Compound & Symmetry & Case & Functional & Remark & Result \\
\hline
ScVF$_{6}$ & Fm$\bar{3}$m & - & rSCAN & doubtful: it includes the strain energy of another functional's geometry & formation energy -3.72 eV/atom \\
Cu3AgCl4 & I-42m & - & PBEsol+D3 & - & electron band mass 0.24 m_0 \\
La$_{2}$FeZnO$_{6}$ & R$\bar{3}$ & 5 GPa & r²SCAN-L & - & calculated E$_{g}$ 0.41 eV \\
Sc$_{2}$TiSnN & P4/mmm & - & r²SCAN & - & a-axis lattice constant 4.498 Å; c lattice constant 4.112 Å; density 5.400 g/cm3; average nearest-neighbour interatomic distance 2.331 Å \\
SbRh3 & Pm-3m & - & HISS & - & atomic volume 14.7 Å^3/atom \\
KRbAuBr$_{3}$I & Pm & - & GGA-PBEsol & - & Debye temperature Θ$_{D}$ from the average sound velocity 116.0 K \\
AlGaO$_{2}$ & Imm2 & - & r²SCANh & - & calculated E$_{g}$ 3.76 eV \\
B$_{2}$PAs & Pmc2$_{1}$ & biaxially strained by +2.4% in the (001) plane, cell otherwise fixed & MN12-SX & - & calculated E$_{g}$ 1.33 eV \\
Ca$_{2}$LaAlN & P4/mmm & - & LDA & doubtful: it includes the strain energy of another functional's geometry & formation energy -0.76 eV/atom \\
Y3AgAl3Si2 & P-62m & - & r²SCAN+SOC & - & atomic volume 19.9 Å^3/atom \\
SnSi4O9 & C2 & - & DD-RSH-CAM & - & calculated E$_{g}$ 5.97 eV \\
CdCN2 & R-3m & - & r²SCAN & - & lowest zone-centre optic mode frequency (negative when imaginary) 197.2 cm^-1 \\
Ba2As & I4/mmm & -1.5% biaxial strain in the (100) plane & optB88-vdW & - & calculated E$_{g}$ 0.00 eV \\
GaAl$_{5}$PAs$_{5}$ & P3m1 & (0001) biaxial strain, ε = -1.2% & GGA-PBEsol & without LO-TO splitting & maximum zone-center phonon frequency (no LO-TO splitting) 439 cm^-1 \\
ScAl$_{3}$N$_{4}$ & Amm2 & (010) biaxial strain, ε = +2% & r²SCAN & - & lowest zone-centre optic mode frequency (negative when imaginary) 179.7 cm^-1; isotropic average of the lattice thermal conductivity tensor at 300 K 72.60 W/(m K); lattice thermal conductivity (κ$_{xx}$ + κ$_{yy}$ + κ$_{zz}$)/3 at 300 K with one isotope per element 72.65 W/(m K) \\
Li$_{2}$YBiTe$_{4}$ & P2/m & - & r²SCAN & - & low-frequency dielectric constant 60.0 \\
LiZnAs & Cmc2$_{1}$ & - & vdW-DF2 & - & atomic volume 19.2 Å^3/atom \\
Al$_{2}$Ga$_{2}$SbAs$_{3}$ & Pmm2 & (001) biaxial strain, ε = +1.5% & HSE06 & - & calculated direct gap E$_{g}$,dir 1.288 eV; strain energy 3.737 meV/atom; avg. in-plane stress (+ = tension) 1.608 GPa \\
InGa$_{3}$AlP$_{5}$ & R3m & - & optPBE-vdW & - & formation energy -0.43 eV/atom \\
CsRb3TeHI & Imm2 & - & r²SCAN+D4 & - & calculated E$_{g}$ 2.54 eV \\
SnSi5C6 & P3m1 & - & GGA-PBEsol & - & formation energy -0.01 eV/atom \\
In2Ga2N3Sb & R3m & - & r²SCAN & - & density 6.411 g/cm3; average nearest-neighbour interatomic distance 2.135 Å; a-axis lattice constant 3.587 Å; c lattice constant 37.15 Å; average nearest-neighbor distance at the 4-coordinate N site 2.147 Å \\
Be2Sn2P3As & C2 & - & r²SCAN & - & electron band mass 0.33 m_0 \\
TiSi$_{3}$C$_{4}$ & P$\bar{4}$m2 & - & GFN1-xTB (tight binding) & - & bulk elastic modulus 185 GPa \\